monoclinic ZrO2 in P21/c, N on O's site next to Ti on Zr's site, charge +2, spin 1/2, on the O site with 3 Zr at a mean 2.09 Å, about C1 symmetry, nucleus: O with 1 Ti at 1.94 Å and 2 Zr at 2.14 to 2.23 Å, 2.47 Å from the atom with the most spin by HSE06 -> oxygen-17 hyperfine interaction tensor eigenvalue closest to zero -3.02 MHz, ¹⁷O principal hyperfine coupling constant (middle by magnitude) -3.51 MHz, largest-magnitude principal value of the ¹⁷O hyperfine tensor -29.7 MHz, core-polarisation term of the isotropic ¹⁷O HFCC 7.47 MHz
bixbyite Y2O3, N-N pair (N_O–N_O), charge +2, spin 1, about C2 symmetry, nucleus: O with 4 Y at 2.22 to 2.35 Å, 3.03 Å from the atom with the most spin, mean of 2 alike by PBEsol on HSE06 geometries (remark: the sign means little, as η is near 1) -> electric quadrupole interaction constant eQV_zz/h of O-17 0.50 MHz